Simulation summary

crystal	space group	theory	remark	result
MgCd2ZnTe4	R3m	GAM	-	electron effective mass 0.08 mₑ
MgAlIn2	I-4m2, #119	MACE-MPA-0 (machine-learned potential)	-	incompressibility 44 GPa
Ca4AsTe2Cl	I4/mmm, #139	PET-OMAD-S (machine-learned potential)	without LO-TO splitting	ω_max(Γ) 214 cm-1
In5As4Sb	Imm2	DFT (PBEsol)	-	volume 29 Å3/atom
BeTe	P42/mnm, #136	DFT (PBEsol)	-	ΔH_f -0.3 eV/atom
Y3In3ZrTe8	R-3m, #166	r2SCAN meta-GGA	-	ΔH_f -1.1 eV/atom
In3Te2S2	C2/m, #12	DFT (PBEsol)	-	computed band-gap energy 0.0 eV
NaRbK2OI2	I4mm, #107	DFT-LDA	-	lowest zone-center optical phonon frequency (negative if imaginary) 26.74 cm-1